Calculated properties

Crystal & System & Theory & Remark & Result \\
\hline
Co_Ni substitution at the CSL Σ5 (210)[001] symmetric tilt boundary in CaF2-structured NiSi$_2$ & replacing the most tightly squeezed nickel atom, one solute atom for every 1.30 nm² & r2SCAN meta-GGA & not checked against measurements & segregation energy from a substitutional site in bulk NiSi2 (negative if bound) 0.33 eV \\
Mn on a Si site at the Si-terminated NiSi$_2$(111)/O-terminated α-quartz SiO$_2$(0001) coincidence interface & one solute atom per 0.88 nm², with SiO$_2$ strained 2.4% and 2.4% to fit a 7:4 surface-cell match at 19.1° rotation & r2SCAN meta-GGA & not checked against measurements; an idealized interface, with no sites tried inside the SiO2; the partner has distorted & segregation energy from a substitutional site in bulk NiSi2 (negative if bound) (most stable site) 0.54 eV \\
Ni substitution for Si at the Si-terminated NiSi$_2$(111) ∥ N-terminated TiN(111) CSL interface & Si replaced by an antisite 1.7 Å from the interface, coverage one antisite per 0.88 nm², 7 and 12 surface cells matched, relative rotation 10.9°, TiN strained -2.8% and -2.8% & r2SCAN meta-GGA & not checked against measurements; an idealized interface, with no sites tried inside the TiN & segregation energy from a substitutional site in bulk NiSi2 (negative if bound) 0.75 eV \\